crystal; case; theory; remark; length of the shortest zinc–oxygen bond [Å]; d_max(Zn–O) [Å]; distance from surface Zn to the bonded O atom of the adsorbate [Å]
bare a-InGaZnO₄; "surface Zn atom (bonded to 3 O, and to O of the adsorbate; 1.6 Å below the adsorbate-free surface's top heavy atom) beside reacted hexafluoroacetylacetone (enol) (split into C5HF6O2 (on In and Zn) and H (on O)), surface concentration Γ = 0.86 nm⁻²"; r2SCAN+rVV10; "one small patch, and a learned potential made the glass; other products may be lower"; 1.92; 2.03; 1.99